1. IrRh2Zn (space group I-4m2, No. 119), neutral point defect V_Rh (site 2 of 2), 32-site supercell: HSE06 (remark: doubtful: the average over energy may be far from the value at the Fermi level itself, and can even change the other way) density of states within about 0.4 eV of the Fermi level 0.640 states/eV per atom
2. Sc5Cu4Al (space group P4/mmm, No. 123), (110) surface, 9.1 Å thin film: BEEF-vdW work function 3.7 eV
3. Sc4O (space group Cmce), (110) surface, 8.4 Å film: r2SCAN density of states within about 0.2 eV of the Fermi level 1.443 states/eV per atom
4. Zr3GaO (space group Cmcm, No. 63), neutral point defect V_Ga, 30-atom simulation cell, with respect to the elemental phases: LDA (remark: doubtful: it includes the strain energy of another functional's geometry) formation energy 3.3 eV